## tetragonal iron digermanide in I4/mcm, #140
HISS results
magnetic moment: 0.72 μ_B/atom

## triclinic C11H15CuCl2N2O2 in P1, #1
rVV10 results
remark: doubtful: the cell isn't fully relaxed
theoretical smallest valence-to-conduction band gap at the same k-point: 0.533 eV

## monoclinic GeSSe in Pm, #6
HSEsol results
theoretical smallest valence-to-conduction band gap at the same k-point: 0.510 eV

## orthorhombic Ta2NbC3 in Cmcm, #63
PET-OMat-S (machine-learned potential) results
average volume per atom: 11.3 Å³/atom